DFT results

crystal, space group, case, functional, remark, surface energy γ [J/m2]
YCoRuGe2, "I-4m2, tetragonal", "(100) surface, 10.1-Å-thick slab", rev-vdW-DF2, doubtful: it includes the strain energy of another functional's geometry, 2.05
Hf3Pd2NiGaAl2, "Amm2, orthorhombic", "(010) surface, 6.1-Å-thick slab", mBEEF, doubtful: it includes the strain energy of another functional's geometry, 2.06